First-principles data

compound  space group  case  theory  remark  result
Pd5Ag2Te  I4mm, no. 107  I replacing Te, 1 in 4  GGA-PBEsol  -  substitution energy E_sub 1.3 eV
Rh4NiZn  C2/m, no. 12  -  r2SCAN+rVV10  -  cell volume per atom 13 Å³ per atom
Th2S2SeH2  -  As replacing Se in a sheet, 1 in 4  HSE  -  conduction band minimum below the vacuum level 6.8 eV
Sr2HgAsSb  Cmc21  (110) surface, 8.8 Å film  HSEsol  -  theoretical direct band gap 1.058 eV
Sn2Ge6SeTe7  P1, no. 1  -  GGA-PBEsol  -  lattice constant a 4.200 Å; lattice parameter b 7.456 Å; c-axis length 13.96 Å
Ir2Co4Pt  C2, no. 5  -  GGA-PBEsol  doubtful: it relaxed to a cell whose proportions differ from the given one's by over 8%  cell volume per atom 12 Å³ per atom
Al4GaP3As2  Cm, no. 8  (010) slab, 7.8 Å film  r²SCAN  -  surface energy per unit area 0.9 J m⁻²
α-copper indium diselenide  -  Tl replacing In, 1 in 8  r²SCAN  -  lattice constant a 5.819 Å; c-axis length 11.69 Å; ⟨d⟩ from the doped site to its 4 NNs 2.707 Å; volume change per atom 0.651 %
Sn3GeSi10  Cm  P substituting for Si (site 9 of 10), 1 in 50  r²SCAN  -  lattice constant a 13.32 Å; lattice parameter b 4.015 Å; c-axis length 12.05 Å; ⟨d⟩ from the doped site to its 4 NNs 2.378 Å; volume change per atom -0.268 %
ZrMo3S7Te  P3m1, no. 156  neutral S vacancy (site 6 of 7), 36-atom cell  HSE06+D3(BJ)  -  mean density of states in a window of roughly ±0.4 eV centred on EF 0.172 states/eV per atom
TiNbMo6  Amm2, no. 38  neutral antisite Ti on the Mo sublattice (site 4 of 4), 32-atom cell  GGA-PBEsol  -  mean density of states in a window of roughly ±0.4 eV centred on EF 0.683 states/eV per atom
Hf2Ta3Si4  P21/c, no. 14  neutral Si vacancy (next to 4 Hf, 1 Si and 4 Ta), 36-atom cell, from the pure elements  optB88-vdW  doubtful: it includes the strain energy of another functional's geometry  formation energy 2.2 eV
L12-ordered CoPt3  -  Ti replacing Co, 25% Ti  LDA  -  mean density of states in a window of roughly ±0.4 eV centred on EF 1.326 states/eV per atom; spin polarisation in the vicinity of the Fermi level -40.26 %; cell spin magnetic moment 8.183 Bohr magnetons; maximum site-projected spin moment 1.867 Bohr magnetons
AuCu3-type YTl3  Pm-3m  (111) surface, 8.1 Å film  r²SCAN  -  average distance from each atom to its closest neighbor 3.262 Å; vertical distance between the film's topmost and bottommost nuclei 5.820 Å; smallest interatomic separation 3.205 Å
CdGa4Bi4S  R3m, no. 160  (010) slab, 8.9 Å film  HISS  -  theoretical direct band gap 1.149 eV
Mg3TiZn8  P3m1, no. 156  -  r²SCAN  -  mean density of states in a window of roughly ±0.4 eV centred on EF 0.468 states/eV per atom